## potassium trifluoromanganate (KMnF3), (100) slab, about 9 Å thick, with Cl for the outermost F
DFT (LDA) results
largest local spin magnetic moment μ_spin: 4.578 Bohr magnetons

## MnSb2S4 (P-1)
r2SCAN+rVV10 results
remark: not the ground state
largest local spin magnetic moment μ_spin: 4.451 Bohr magnetons

## LuSeO3F (P21/m), H substituting for O (3-fold site), 1 in 12
hybrid DFT (HSE06) results
remark: doubtful: differences from other cells or methods may come from unequal k-meshes, smearings or other settings
largest local spin magnetic moment μ_spin: 0.183 Bohr magnetons

## (001)-oriented Ni2PtF8 surface (C2/m), 4.2 Å film
hybrid DFT (HSE06) results
remark: not the ground state
largest local spin magnetic moment μ_spin: 1.756 Bohr magnetons

## Ba3ZrFe2O9 (P-3m1)
WC results
remark: doubtful: the moment doesn't fit the electron count, so bands are partly filled on this k-mesh
largest local spin magnetic moment μ_spin: 3.198 Bohr magnetons

## YMoO3 (Pnma), (100) surface, 11.8 Å film
DFT (r2SCAN) results
remark: not the ground state
largest local spin magnetic moment μ_spin: 1.860 Bohr magnetons

## SrRuCoO6 (P312)
hybrid DFT (HSE06) results
largest local spin magnetic moment μ_spin: 0.804 Bohr magnetons

## Pb13SbSn2S16 (P1)
DFT (r2SCAN) results
remark: doubtful
largest local spin magnetic moment μ_spin: 0.071 Bohr magnetons

## ZnIrF6 (R-3)
r2SCAN+rVV10 results
largest local spin magnetic moment μ_spin: 0.602 Bohr magnetons

## UBiTe (P4/nmm)
SCAN+rVV10 results
largest local spin magnetic moment μ_spin: 2.701 Bohr magnetons

## Zn8In8PO19 (R3m)
hybrid DFT (HSE06) results
largest local spin magnetic moment μ_spin: 0.310 Bohr magnetons

## (11-20)-oriented Ag2PbMnCl6 surface (R-3), 13.3 Å film
BEEF-vdW results
largest local spin magnetic moment μ_spin: 4.480 Bohr magnetons

## Gd2Hf2O7 (Fd-3m)
EV93 results
largest local spin magnetic moment μ_spin: 6.750 Bohr magnetons

## RaMoF6 (R-3m)
hybrid DFT (HSE06) results
largest local spin magnetic moment μ_spin: 1.727 Bohr magnetons

## (11-20)-oriented Eu2H3Br surface (P-3m1), 4.0 Å film
DFT (r2SCAN) results
largest local spin magnetic moment μ_spin: 6.582 Bohr magnetons

## (010)-oriented TiVO4 surface (P2_1/m), 7.3 Å film
TASK results
largest local spin magnetic moment μ_spin: 1.837 Bohr magnetons

## K2NiCl5 (I4mm)
r2SCAN+rVV10 results
largest local spin magnetic moment μ_spin: 0.854 Bohr magnetons

## Ba2TaRuO6 (Fm-3m)
hybrid DFT (HSE06) results
largest local spin magnetic moment μ_spin: 0.829 Bohr magnetons

## La2NiZnO6 (C2/m), neutral lanthanum-site vacancy (V(La)), 40-atom cell
DFT (r2SCAN) results
largest local spin magnetic moment μ_spin: 0.499 Bohr magnetons

## TlCr5S8 (C2/m)
r2SCAN+rVV10 results
remark: not the ground state
largest local spin magnetic moment μ_spin: 2.904 Bohr magnetons

## MnCr2GeTe6 (R3)
hybrid DFT (HSE06) results
largest local spin magnetic moment μ_spin: 4.054 Bohr magnetons

## CaV2O5 (P2_1/m)
DFT (r2SCAN) results
largest local spin magnetic moment μ_spin: 0.768 Bohr magnetons

## Ca2CrSbO6 (P21/c), (010) surface, 8.3 Å film
DFT (r2SCAN) results
largest local spin magnetic moment μ_spin: 1.789 Bohr magnetons

## KNaSmNbO5 (P4/nmm), (100) surface, 5.6 Å film
HISS results
largest local spin magnetic moment μ_spin: 4.857 Bohr magnetons

## K2MnH6 (Fm-3m)
hybrid DFT (HSE06) results
largest local spin magnetic moment μ_spin: 2.386 Bohr magnetons

## K5CoPoO2 (P4/mmm)
DFT (r2SCAN) results
largest local spin magnetic moment μ_spin: 1.754 Bohr magnetons

## orthorhombic copper metagermanate, two-dimensional structure, 1 layer
HSE12 results
remark: not the ground state
largest local spin magnetic moment μ_spin: 0.782 Bohr magnetons

## Rb4IrO4 (I4/m), (100) surface, 12.2 Å film
hybrid DFT (HSE06) results
remark: not the ground state
largest local spin magnetic moment μ_spin: 1.443 Bohr magnetons

## CrNbCN (R3m)
HSE03 results
largest local spin magnetic moment μ_spin: 2.409 Bohr magnetons

## nickel(III) fluoride (NiF3), (11-20) slab, about 10 Å thick, with H for the outermost F
DFT (r2SCAN) results
largest local spin magnetic moment μ_spin: 0.992 Bohr magnetons

## MnBiSe2Br, (001) slab, about 13 Å thick
EV93 results
remark: not the ground state
largest local spin magnetic moment μ_spin: 4.343 Bohr magnetons

## Rb2CuAuCl6 (I4/mmm), neutral antisite chlorine on the gold sublattice (Cl(Au)), 40-atom cell
TASK results
remark: doubtful
largest local spin magnetic moment μ_spin: 0.295 Bohr magnetons